Calculated properties

Calculations on grain-boundary Ge in bcc Mo, S3 (111)[1-10] symmetric tilt boundary (Mo substitutional site, 1.9 Å off the boundary plane, 1 solute/0.69 nm²) with DFT (r2SCAN) (remark: this method missed its lab check) yield a segregation energy relative to a substitutional site in bulk Mo (negative = favorable segregation) of -0.30 eV.